We ran r²SCAN on one Ar atom captured by the Al monovacancy in AuAl₂ (purple gold) (Fm3̄m, #225) (Ar adjacent to 4 Au and 6 Al) and found that its smallest ħω of the three localized Ar modes in a rigid host lattice is 17 meV, its ħω_2 of Ar in the frozen host (ω_1 ≤ ω_2 ≤ ω_3) is 17 meV and its highest Ar vibrational frequency ħω in the rigid-lattice approximation is 17 meV.